Computed values

| compound | space group | case | functional | result | experimental value |
|---|---|---|---|---|---|
| GeTa(PO4)3 | R3c | - | r2SCAN | largest electrons' part of the Pockels coefficient 0.99 pm/V | - |
| tetragonal Be2Pr2GeO7 | P-42_1m | - | r2SCAN | highest polar longitudinal frequency 1005 cm-1 | - |
| monoclinic AgTeO4 | P2_1/c | temp. 300 K | r2SCAN | lattice thermal conductivity within one 100 nm grain (a) 4.8 W/(m K); lattice thermal conductivity within one 100 nm grain (b) 7.9 W/(m K); lattice thermal conductivity within one 100 nm grain (c) 11 W/(m K) | - |
| PtS2 | R-3m | - | r2SCAN+rVV10 and r2SCAN | strongest Raman line 300 cm-1; strongest Raman line percent of area 52; strongest Raman line efficiency 29000 ×10⁻⁹ per cm per sr; total Raman efficiency 57000 ×10⁻⁹ per cm per sr; mean electronic permittivity 12.85 | - |
| chalcopyrite CdGeAs2 | I-42d | holes | HSE06 with spin–orbit coupling | Seebeck coefficient at 300 K (doping 1e+18 per cm³) 319 μV/K; Seebeck coefficient at 300 K (doping 1e+19 per cm³) 167 μV/K; Seebeck coefficient at 300 K (doping 1e+20 per cm³) 84 μV/K; Seebeck coefficient at 300 K (doping 1e+21 per cm³) 36 μV/K | - |
| orthorhombic ScCuCaTe2Se | Cmcm | - | r2SCAN | static permittivity 23 | - |
| CeAs | Fm-3m | - | r2SCAN+rVV10 | energy of formation -1.7 eV/atom | formation enthalpy -1.49 eV/atom (NaCl structure) |
| ZnGaAlTe2Se2 | P1 | electrons | HSE06 with spin–orbit coupling | Seebeck coefficient at 600 K (doping 1e+18 per cm³) -537 μV/K; Seebeck coefficient at 600 K (doping 1e+19 per cm³) -344 μV/K; Seebeck coefficient at 600 K (doping 1e+20 per cm³) -182 μV/K; Seebeck coefficient at 600 K (doping 1e+21 per cm³) -72 μV/K | - |